First-principles data

[hybrid DFT (HSE06)] alpha-Al2O3 (space group R-3c), Tc on Al's site, charge +3, spin 1/2, about C1 symmetry, nucleus: Tc with 6 O at 1.76 to 1.97 Å, part of the defect and with the most spin (remark: not checked against measurements): quadrupole coupling constant CQ of ⁹⁹Tc = -37.3 MHz, η_EFG = 0.23